When the (Se_{Si}–Cl_{i}) defect complex in diamond cubic Si (Fd-3m) (charge 0, spin 1/2, about Cs symmetry, nucleus: Cl with 1 Si at 2.06 Å, part of the defect, 3.03 Å from the atom with the most spin) is calculated with DD-PBE0 on HSE06 geometries (remark: probably depends on the cell's size; sensitive to the k-mesh; rough, as it's sensitive to the k-mesh; the isotropic part lacks core polarization), the isotropic hyperfine parameter A_iso of chlorine-35 is 9.53 MHz and the anisotropic ³⁵Cl hyperfine parameter b (A∥ = a + 2b) is 1.14 MHz.
We ran hybrid DFT (HSE06) on Cl on O's site next to F on O's site in alpha-Al2O3 (R-3c) (charge -1, spin 1/2, about C1 symmetry, nucleus: Cl with 4 Al at 2.20 to 2.43 Å and 1 F at 2.37 Å, part of the defect, 2.43 Å from the atom with the most spin) (remark: this charge is never the stable one; the isotropic part lacks core polarization; in a test radical the isotropic part was over 25% off the all-electron value) and found that its isotropic hyperfine parameter A_iso of chlorine-35 is 20.0 MHz and its anisotropic ³⁵Cl hyperfine parameter b (A∥ = a + 2b) is 1.47 MHz.